Task: estimate the HSE result for Pd_{Si} in cubic calcium metasilicate perovskite (Pm3̄m) (7.14% Pd-doped) (remark: doubtful: the cells may differ in a second way, such as a distortion that only some of them made, so their differences needn't come from the stated change).
Answer: mean dopant-site bond length (CN = 6) 1.932 Å

Task: estimate the HSE result for Fe₄Si₃Ge₅ (C2).
Answer: computed bandgap 0.8 eV

Task: estimate the SevenNet-l3i5 (machine-learned potential) result for NbWGe2Si2 (C2/m).
Answer: incompressibility 182 GPa

Q: What does rev-vdW-DF2 give for V_{S} (q = 0) (site 1 of 7) in Mo₂Re₂S₇Se (Pm) (24-atom supercell, elemental reference states) (remark: doubtful: it includes the strain energy of another functional's geometry)?
A: The defect formation energy is 1.8 eV.

Q: What does r²SCAN give for the (0001) surface of ScPd3Au3 (R-3) (9.3 Å film)?
A: The electronic density of states near the Fermi level (within about 0.2 eV) is 0.400 states/eV per atom.

Q: What does HSE give for ScCuSe2 (P2/m)?
A: The computed widest band gap in the vicinity of the Fermi level is 1.066 eV and the computed E_LUMO − E_HOMO is 1.066 eV.

Q: What does rev-vdW-DF2 give for Mn₂Ir₂Co₂GaSi (P4̄m2)?
A: The electronic density of states near the Fermi level (within about 0.4 eV) is 0.426 states/eV per atom, the spin polarisation of the electronic states near the Fermi level is 74.66 % and the maximum spin magnetic moment on a single atom is 3.240 μB.

Q: What does BEEF-vdW give for Au substituting for Fe in L12 Fe3Pt (Pm-3m) (1 in 24) (remark: doubtful)?
A: The net spin magnetic moment per cell is 63.8 μB.